Computed values

Task: estimate the MACE-MPA-0 (machine-learned potential) result for LiPbSi [P63/mmc].
Answer: elastic stiffness constant C11 40.95 GPa, elastic stiffness constant C12 69.29 GPa, elastic stiffness constant C13 10.10 GPa, elastic stiffness constant C33 71.04 GPa and elastic stiffness constant C44 4.85 GPa